Simulation summary

* Mn4Fe2GaGe (Amm2): r²SCAN highest magnetic moment on any atom 3.25 μ_B, J$_{s}$ 1.94 T, magnitude of the spin polarisation of the Fermi-level density of states 28 %, energy gain of the FM state over the most stable alternative spin configuration 35 meV per magnetic atom
* BiSc$_{3}$O$_{6}$ (No. 57): r2SCAN+rVV10 V/N 12.6 Å³ per atom
* TiTa5Mn6C2 (I41md): r²SCAN modulus of rigidity (G) 128 GPa, E 300 GPa
* Fe$_{3}$Mo$_{2}$O$_{9}$ (No. 4): r2SCAN+U, by a search for non-collinear orders net magnetic moment (non-collinear calculation) 0.37 μB per formula unit
* LaSc3Si3 (R3c): r²SCAN crystal density 3.87 g/cm³, decomposition energy (negative if stable) 144 meV per atom, E$_{coh}$ 4.98 eV/atom, density of states at the Fermi energy 0.07 per eV per atom
* CdGa$_{2}$O$_{2}$ (No. 14): r2SCAN+rVV10 E$_{form}$ -1.42 eV/atom
* TiGeO4 (Cmmm): r2SCAN+U crystal density 5.16 g/cm³, decomposition energy (negative if stable) 13 meV per atom
* claudetite I (arsenic trioxide): HSE06+D3 net magnetization 0.00 μB/atom
* MgAl$_{2}$SiN$_{4}$ (No. 31): r2SCAN+rVV10 E$_{form}$ -1.55 eV/atom
* Li5Fe3O8 (C222): r2SCAN+U compression modulus 129 GPa
* Hg$_{2}$AuGaTe$_{4}$ (No. 121), (1 0 1) surface plane: r2SCAN+rVV10 (remark: perhaps lowered by a distortion) surface formation energy 0.28 J/m²
* K$_{3}$BiTe$_{3}$ (No. 198): r2SCAN+rVV10 compression modulus 13 GPa
* BaV$_{2}$S$_{5}$ (No. 59), double counting: following, bands: r2scan, kelvin: 600: r2SCAN+DMFT at 600 K share of the density of states projected onto magnetic ions at the poorer edge of that gap 0.00 %
* ScAlTiO$_{5}$ (No. 9): r²SCAN V/N 10.3 Å³ per atom
* Fe2RuAl3 (P4/mmm): r²SCAN theoretical bandgap 0.00 eV
* CaFe$_{4}$V$_{2}$O$_{12}$ (No. 194): r2SCAN+U net magnetization 0.00 μB/atom